Simulation summary

Q: What does r²SCAN+rVV10 give for the (10-2) BiRbS<sub>4</sub>Si surface in P2<sub>1</sub>/c (terminated by Bi over 2 S)?
A: The surface formation energy is 0.3 J/m².

Task: estimate the r²SCAN with HSE06 band edges result for the H interstitial (H<sub>i</sub>) in S<sub>3</sub>TaTl in Pnma (in the growth environment that most promotes this defect).
Answer: formation energy at the VBM for charge state +1 -0.11 eV, formation energy at the VBM for charge state 0 0.98 eV and formation energy at the VBM for charge state -1 2.62 eV

Task: estimate the r²SCAN with HSE06 band edges result for a substitutional Mg impurity at the In site (Mg<sub>In</sub>) in In<sub>6</sub>O<sub>12</sub>Te in R-3 (in the growth environment that most promotes this defect).
Answer: formation energy for E<sub>F</sub> in the middle of the band gap 1.66 eV

Q: What does r²SCAN+rVV10 with HSE06 band edges give for a Sn vacancy defect (v<sub>Sn</sub>) in CdCu<sub>2</sub>SSnTe<sub>3</sub> in Cm?
A: The no. of unpaired e⁻ (charge -1) is 1 and the no. of unpaired e⁻ (charge -2) is 2.

Task: estimate the DFT-r2SCAN result for the (10-11) Be<sub>5</sub>Zr surface in P6/mmm (terminated by a half layer of Be over Be and Be).
Answer: work function 4.5 eV

Task: estimate the DD-RSH-CAM result for a substitutional P impurity at the Si site (P<sub>Si</sub>) in GeN<sub>4</sub>SiZn<sub>2</sub> in P2<sub>1</sub>.
Answer: (+1/0) charge transition level above the VBM 4.76 eV and (+1/0) charge transition level below the CBM 0.04 eV

Q: What does DFT-HSE06 give for O vacancy in tetragonal PbTiO3 in P4mm (site 1b at 0.5 0.5 0.84) (remark: further charges may be stable)?
A: The emission FWHM at 300 K for hole capture in charge state +1 is 0.75 eV.

Task: estimate the r²SCAN+rVV10 result for a substitutionally disordered alloy of CdSe<sub>0.486</sub>S<sub>0.514</sub> in F-43m.
Answer: volume 27 Å³/atom

Task: estimate the DFT-r2SCAN result for the (110) surface of Ca2Pt6B in Fm-3m (ending in 2 Pt over Ca2Pt2B).
Answer: work function 4.2 eV

Q: What does r²SCAN with HSE06 band edges give for a substitutional C impurity at the O site (C<sub>O</sub>) in IMoO<sub>6</sub>Rb in Pna2<sub>1</sub> (position 4a, x/a = 0.06, y/b = 0.52, z/c = 0.97) (remark: further charges may be stable)?
A: The (+4/+2) charge transition level above the VBM is 2.25 eV, the (+4/+2) charge transition level below the CBM is 1.50 eV, the (+2/0) charge transition level above the VBM is 2.85 eV and the (+2/0) charge transition level below the CBM is 0.90 eV.

Q: What does HSE06 on a learned potential's paths give for O diffusion via vacancies in spinel Ga<sub>2</sub>O<sub>4</sub>Zn (ion charge: -2, path: the easiest)?
A: The migration energy ΔE<sub>m</sub> is 1.26 eV.

Q: What does DFT-r2SCAN give for the (101) B<sub>2</sub>Co<sub>2</sub>Mg surface in I4/mmm (terminated by Mg over Co)?
A: The work function is 3.7 eV.